First-principles data

wurtzite beryllium monoxide, interstitial Zn by G₀W₀@r2SCAN + r2SCAN relaxation energies (remark: a lower state may be missing; the host's gap may be too narrow; the guest may have taken a host atom's site; not converged with the cell's size; not checked against measurements) => charge-state transition level (+2/+1) referenced to the VBM 6.69 eV, charge-state transition level (+1/0) referenced to the VBM 7.07 eV
cubic calcium difluoride (CaF$_2$) (Fm-3m), interstitial B by HSE06 hybrid DFT (remark: a lower state may be missing; the host's gap may be too narrow; this method missed its lab check) => charge-state transition level (+3/+1) referenced to the VBM 5.72 eV, charge-state transition level (+3/+1) under the CBM 3.72 eV, charge-state transition level (+1/0) referenced to the VBM 6.59 eV, charge-state transition level (+1/0) under the CBM 2.85 eV, charge-state transition level (0/-1) referenced to the VBM 7.14 eV, charge-state transition level (0/-1) under the CBM 2.30 eV
single Bi adatom on a freestanding 1T-HfSe$_2$ monolayer by HSE06 hybrid DFT (remark: depends on the cell's size; such values missed their lab check) => charge-state transition level (0/-1) referenced to the VBM 1.47 eV, charge-state transition level (0/-1) under the CBM -0.11 eV, position of the 0/-1 defect transition level relative to E$_{vac}$ -4.67 eV
alpha-aluminium oxide, Sb atom occupying an Al lattice site, in its lowest form at each charge by DD-r2SCAN (remark: not checked against measurements) => charge-state transition level (+2/0) referenced to the VBM 5.55 eV, d(E$_T$ − E$_V$)/dp, +2/0 level 15 meV/GPa, pressure coefficient of the (+2/0) transition level relative to the conduction band, as depth below the CBM 35 meV/GPa
beta-trisilicon tetranitride, Sb atom occupying a Si lattice site, net spin 1 μB at charge -2 and 0 μB at charge -3 by r2SCAN meta-GGA (remark: it has rearranged away from the named sites; this method missed its lab check) => charge-state transition level (-2/-3) referenced to the VBM 4.61 eV, charge-state transition level (-2/-3) under the CBM 0.38 eV
sinoite (disilicon dinitride oxide), Cu atom occupying a Si lattice site by DD-RSH-CAM (remark: less sure for a partly filled d or f shell; a charge may not be stable; the host's gap may be too wide; this method missed its lab check) => charge-state transition level (-2/-3) referenced to the VBM 7.91 eV, charge-state transition level (-2/-3) under the CBM 0.20 eV
tetragonal lead titanium oxide, As atom occupying an O lattice site, on the 1b site with 1 Ti neighbours at a mean 1.76 Å by r2SCAN with HSE06 band edges (remark: the host's gap is unsure; this method missed its lab check) => charge-state transition level (+3/+1) referenced to the VBM 1.45 eV, charge-state transition level (+3/+1) under the CBM 1.60 eV
interstitial O in amorphous In-Ga-Zn oxide (In:Ga:Zn = 2:3:1), at a site where it rests at charge 0 as a peroxide ion, with O bonded to In at 2.10 Å, In at 2.13 Å, and O bonded to Ga at 1.91 Å, In at 2.33 Å by HSE06 hybrid DFT (remark: a learned potential made the glass; not checked against measurements, and a related check on crystals missed; one site in one model) => charge-state transition level (0/-2) referenced to the VBM 1.71 eV
monoclinic indium gallium zinc oxide (InGaZnO$_4$) (P2/m), Rh atom occupying a Ga lattice site, with its cations ordered, in its lowest form at each charge by DD-r2SCAN (remark: not checked against measurements) => charge-state transition level (+1/0) referenced to the VBM 1.88 eV, d(E$_T$ − E$_V$)/dp, +1/0 level -4 meV/GPa, pressure coefficient of the (+1/0) transition level relative to the conduction band, as depth below the CBM 27 meV/GPa
C on Se's site in free-standing monolayer 1T-ZrSe2 by dielectric-dependent range-separated hybrid r2SCAN (remark: one charge is never the lowest in HSE06 (negative U); such values missed their lab check) => charge-state transition level (+2/+1) referenced to the VBM 0.49 eV, charge-state transition level (+2/+1) under the CBM 1.33 eV, position of the +2/+1 defect transition level relative to E$_{vac}$ -6.01 eV
molybdenite (molybdenum(IV) sulfide) (P6$_3$/mmc), Mo monovacancy, net spin 0 μB at charge 0 and 1 μB at charge -1 by DD-r2SCAN (remark: the spin is unsure; may be a broken-symmetry spin state) => charge-state transition level (0/-1) referenced to the VBM 0.17 eV, charge-state transition level (0/-1) under the CBM 1.19 eV
4H-carborundum (P6$_3$mc), Pt atom occupying a Si lattice site, on the hexagonal site of Si, net spin 1 μB at charge +1 and 2 μB at charge 0 by r2SCAN meta-GGA (remark: the spin is unsure; this method missed its lab check) => charge-state transition level (+1/0) referenced to the VBM 0.86 eV, charge-state transition level (+1/0) under the CBM 1.75 eV
In vacancy in freestanding monolayer InSe by r2SCAN+rVV10 (remark: such values missed their lab check) => charge-state transition level (+1/-1) referenced to the VBM 0.59 eV, charge-state transition level (+1/-1) under the CBM 1.49 eV, position of the +1/-1 defect transition level relative to E$_{vac}$ -5.68 eV
V_Mo–H_ad complex, free-standing 2H-MoTe$_2$ monolayer by r2SCAN+rVV10 + spin-orbit coupling (remark: its spin or shape changed in this method; such values missed their lab check) => charge-state transition level (+2/+1) referenced to the VBM -0.63 eV, charge-state transition level (+2/+1) under the CBM 1.66 eV, position of the +2/+1 defect transition level relative to E$_{vac}$ -5.57 eV
Sn-site vacancy in a freestanding monolayer of the 1T polytype of SnS$_2$ by HSE06 hybrid DFT (remark: the same atoms are lower as another defect; a charge is only barely stable; such values missed their lab check) => charge-state transition level (0/-1) referenced to the VBM 2.41 eV, charge-state transition level (0/-1) under the CBM 0.11 eV, position of the 0/-1 defect transition level relative to E$_{vac}$ -5.03 eV
orthorhombic antimony(III) selenide (Pnma), Er atom occupying a Sb lattice site, on the 4c site with 6 Se neighbours at a mean 2.95 Å by r2SCAN+rVV10 with HSE06 band edges (remark: the carriers may be the host's own; a charge may not be stable; 4f levels left out) => charge-state transition level (+2/0) referenced to the VBM 0.27 eV, charge-state transition level (+2/0) under the CBM 1.14 eV, charge-state transition level (0/-2) referenced to the VBM 1.28 eV, charge-state transition level (0/-2) under the CBM 0.13 eV
one Ga interstitial in carbon-doped oxide (SiCOH) with one in four bridges being CH$_2$, mean over cells' lowest sites by r2SCAN meta-GGA (remark: not checked against measurements; the glass is a bond-switching model; inside a band) => charge-state transition level (+3/+1) referenced to the VBM -0.31 eV
single Cl atom adsorbed on a suspended 2H-WS$_2$ monolayer by rev-vdW-DF2 (remark: such values missed their lab check) => charge-state transition level (+1/0) referenced to the VBM -0.06 eV, charge-state transition level (+1/0) under the CBM 1.92 eV, position of the +1/0 defect transition level relative to E$_{vac}$ -5.98 eV, charge-state transition level (0/-1) referenced to the VBM 0.95 eV, charge-state transition level (0/-1) under the CBM 0.91 eV, position of the 0/-1 defect transition level relative to E$_{vac}$ -4.98 eV
diamond cubic elemental silicon, interstitial Ca, net spin 0 μB at charge +2 and 1 μB at charge +1 by DD-r2SCAN => charge-state transition level (+2/+1) referenced to the VBM 0.84 eV, charge-state transition level (+2/+1) under the CBM 0.31 eV
cubic carbon (C) (Fd-3m), Ge at a substitutional site adjacent to O at a substitutional site, in its lowest form at each charge by DD-r2SCAN => charge-state transition level (+1/0) referenced to the VBM 2.29 eV, d(E$_T$ − E$_V$)/dp, +1/0 level -3 meV/GPa, pressure coefficient of the (+1/0) transition level relative to the conduction band, as depth below the CBM 9 meV/GPa
anatase (titanium(IV) oxide), interstitial C by r2SCAN with HSE06 band edges (remark: a lower state may be missing; a charge may not be stable; the host's gap is unsure) => charge-state transition level (+4/0) referenced to the VBM 3.50 eV, charge-state transition level (+4/0) under the CBM 0.14 eV
tetragonal hafnium(IV) silicate (HfSiO$_4$) (I4$_1$/amd), Ga atom occupying a Hf lattice site by G₀W₀@r2SCAN + r2SCAN relaxation energies (remark: a charge may not be stable; the host's gap may be too narrow; the carriers probably lie mostly on the host's atoms; not converged with the cell's size; not checked against measurements) => charge-state transition level (-1/-2) referenced to the VBM 6.88 eV
ferroelectric lithium metaniobate, interstitial Mo by r2SCAN with HSE06 band edges (remark: a lower state may be missing; less sure for a partly filled d or f shell; an unsure finite-size correction; the host's gap is unsure; the guest may have taken a host atom's site) => charge-state transition level (+4/+3) referenced to the VBM 3.17 eV, charge-state transition level (+4/+3) under the CBM 1.86 eV
isolated O adatom on an unsupported MoSi$_2$N$_4$ monolayer by rev-vdW-DF2 (remark: an unsure charge correction; such values missed their lab check) => charge-state transition level (-1/-2) referenced to the VBM 1.44 eV, charge-state transition level (-1/-2) under the CBM 0.32 eV, position of the -1/-2 defect transition level relative to E$_{vac}$ -4.14 eV